Q: What does DFT (PBEsol) give for Hf substituting for Mo (8-fold site) in V4Mo3Co [P4/mmm] (1 in 12)?
A: The length of lattice vector a is 3.021 Å, the c-axis lattice parameter is 11.92 Å, the ⟨d⟩ from the doped site to its 8 NNs is 2.697 Å and the change in average atomic volume is 1.107 %.

Task: estimate the r2SCAN+rVV10 result for the (11-20) surface plane of Cl6MnRbV [P312, No. 149] (film thickness 12.6 Å).
Answer: electron affinity χ 5.68 eV

Q: What does vdW-DF-C09 give for the (100) surface plane of AgAl [C2/m, No. 12] (film thickness 4.1 Å) (remark: doubtful)?
A: The electronic DOS in a window of about ±0.2 eV centered on the Fermi energy is 0.464 states/eV per atom.

Task: estimate the r2SCAN meta-GGA result for Cu3Au-type Cu3Pd.
Answer: length of lattice vector a 3.672 Å, D_calc 9.963 g cm⁻³, mean nearest-neighbour (NN) spacing 2.596 Å and shortest interatomic distance d_min 2.596 Å
Experiment gives it a = 3.7 Å (L1_2 (AuCu3 type), composition approximate).

Q: What does r2SCAN meta-GGA give for germanium substituting for silicon in C2Hf3Si [P6_3/mmc, No. 194] (x_Ge = 12.5%)?
A: The length of lattice vector a is 3.296 Å, the c-axis lattice parameter is 18.55 Å, the ⟨d⟩ from the doped site to its 6 NNs is 2.823 Å and the change in average atomic volume is 0.185 %.

Task: estimate the DFT (PBEsol) result for MgV2ZrO6 [R3].
Answer: maximum site-projected spin moment 1.564 Bohr magnetons

Q: What does DFT (PBEsol) give for the (11-20) surface of Au2In2SnBi [R3m] (4.6 Å film)?
A: The E_vac − EF is 4.21 eV.

Q: What does r2SCAN-L give for a sheet of Br6CaSn2 [C2/m, No. 12] (3 monolayers)?
A: The calculated minimum direct band gap is 2.655 eV.

Task: estimate the rVV10 result for the (001) surface of Pt2Ni [I4/mmm] (22.0 Å film).
Answer: net magnetic moment μ 0.54 μ_B/atom

Q: What does HSE06 hybrid DFT give for iron substituting for aluminum (site 5 of 7) in Al4W [P1, No. 1] (1/24 substitution)?
A: The electronic DOS in a window of about ±0.4 eV centered on the Fermi energy is 0.230 states/eV per atom, the spin polarization near the Fermi level is 8.00 %, the net magnetic moment of the simulation cell (spin only) is 3.423 Bohr magnetons and the maximum site-projected spin moment is 3.291 Bohr magnetons.

Q: What does HSE06 hybrid DFT give for the (11-20) surface plane of CaGaNi2 [P6_3/mmc, No. 194] (film thickness 10.2 Å)?
A: The E_vac − EF is 3.67 eV.

Task: estimate the HSE06 hybrid DFT result for the (100) surface of BaAu2Ga2 [I4/mmm] (6.8 Å film) (remark: doubtful: it includes the strain energy of another functional's geometry).
Answer: specific surface energy 0.74 J/m²

Task: estimate the r2SCAN meta-GGA result for the (010) surface plane of BCuSSe [Cc, No. 9] (film thickness 7.2 Å).
Answer: specific surface energy 0.36 J/m²

Task: estimate the r2SCAN meta-GGA result for Ag3Mg4Sn [R-3m, No. 166].
Answer: length of lattice vector a 4.750 Å and c-axis lattice parameter 23.75 Å

Q: What does r2SCANh give for manganese substituting for silicon in cubic perovskite O3SiSr (1/8 substitution)?
A: The calculated max. energy gap near EF is 2.443 eV, the calculated E_LUMO − E_HOMO is 2.443 eV, the net magnetic moment of the simulation cell (spin only) is 3 Bohr magnetons and the maximum site-projected spin moment is 2.575 Bohr magnetons.

Q: What does SG4 give for NbRh3 [Pm-3m]?
A: The electronic DOS in a window of about ±0.4 eV centered on the Fermi energy is 0.624 states/eV per atom.

Q: What does r2SCAN meta-GGA give for a neutral Co-on-Mg antisite in MgCo2BiO6 [R3] (40-atom cell) (remark: doubtful)?
A: The electronic DOS in a window of about ±0.4 eV centered on the Fermi energy is 0.263 states/eV per atom, the spin polarization near the Fermi level is -3.99 % and the net magnetic moment of the simulation cell (spin only) is 6.748 Bohr magnetons.

Q: What does SG4 give for Y4Bi3PS4 [I-42m]?
A: The formation energy from the elements is -1.35 eV atom⁻¹.

Q: What does rVV10 give for a neutral Te vacancy (site 5 of 5) in Sb6STe8 [Cm] (30-atom cell)?
A: The calculated max. energy gap near EF is 0.239 eV and the calculated E_LUMO − E_HOMO is 0.239 eV.

Task: estimate the HSE06 hybrid DFT result for the (010) surface of Mg3PdAu [Cmcm] (7.9 Å film).
Answer: calculated energy gap 0.00 eV

Q: What does HSE06 hybrid DFT give for a (110) film of Zr2NbIn (about 12 Å thick, with Al for the outermost In)?
A: The E_vac − EF is 4.20 eV.

Q: What does MS0 give for antimony substituting for selenium in a sheet of In2S2Se (x_Sb = 11.1%)?
A: The E_vac − EF is 6.08 eV.

Task: estimate the HSE12s result for the (101) surface plane of Fe2MgSc3 [P4/mmm, No. 123] (film thickness 11.9 Å) (remark: doubtful: it includes the strain energy of another functional's geometry).
Answer: specific surface energy -1.02 J/m²

Task: estimate the DFT (PBEsol) result for a neutral oxygen monovacancy (site 1 of 2) in Cu3La4O4S4 [Fmm2, No. 42] (30-atom cell, chemical potentials of the pure elements) (remark: doubtful: it relaxed to a cell whose proportions differ from the given one's by over 8%).
Answer: ΔEf 3.33 eV

Task: estimate the HSE06 hybrid DFT result for a neutral nitrogen monovacancy (site 2 of 4) in CN4NbTi4 [R3m, No. 160] (supercell size: 40 atoms).
Answer: electronic DOS in a window of about ±0.4 eV centered on the Fermi energy 0.308 states/eV per atom

Task: estimate the r2SCAN meta-GGA result for MnFe4Ni5 [P4/m].
Answer: net magnetic moment μ 1.87 μ_B/atom

Q: What does DFT (PBEsol) give for a neutral oxygen monovacancy (site 2 of 2) in Mg2O3V [Immm, No. 71] (supercell size: 48 atoms)?
A: The net magnetic moment of the simulation cell (spin only) is 0.000 Bohr magnetons and the maximum site-projected spin moment is 2.058 Bohr magnetons.

Task: estimate the r2SCAN+D3(BJ) result for a neutral Te-on-Cu antisite (11-fold site) in Cu2Te [C2/m] (24-atom cell, Cu-rich).
Answer: ΔEf 2.18 eV

Q: What does DFT (PBEsol) give for a neutral oxygen interstitial defect in In5PdSc [P4/mmm, No. 123] (28-atom cell, chemical potentials of the pure elements)?
A: The ΔEf is -2.11 eV.

Q: What does r2SCAN meta-GGA give for tin substituting for iron in FeLiMgO3 [C2, No. 5] (1/8 substitution)?
A: The net magnetic moment of the simulation cell (spin only) is 4 Bohr magnetons and the maximum site-projected spin moment is 4.007 Bohr magnetons.

Task: estimate the r2SCAN+rVV10 result for the (110) surface plane of Co2MgNb [Fm-3m, No. 225] (film thickness 4.2 Å).
Answer: net magnetic moment μ 0.28 μ_B/atom

Q: What does r2SCAN meta-GGA give for indium substituting for zinc (site 1 of 3) in HgO3Zn2 [Fdd2, No. 43] (1/8 substitution)?
A: The ΔE_sub is -0.30 eV.